Computed values

[r2SCAN-D4/SMD//B3LYP-D4] aqueous oxidation of the Si-Si bond of Si(OH)-Si under the dimer of a nine-atom cage cut from Si(100) and capped with H (a cluster model of silicon) by peracetic acid, multistep oxidation in 1 M etchant with 3 extra explicit solvent waters (remark: this method missed its lab check): Gibbs energy of the reactant complex relative to the separated reactants (25 °C) = 13.8 kJ/mol, Gibbs energy of the first transition state relative to the separated reactants (Si-O forms and 2 H transfers, 25 °C) = 60.3 kJ/mol, Gibbs energy of the intermediate relative to the separated reactants (adduct, 25 °C) = 52.6 kJ/mol, Gibbs energy of the second transition state relative to the separated reactants (Si-O forms, Si-Si breaks and O-O breaks, 25 °C) = 46.9 kJ/mol, Gibbs energy of the product complex relative to the separated reactants (25 °C) = -484.9 kJ/mol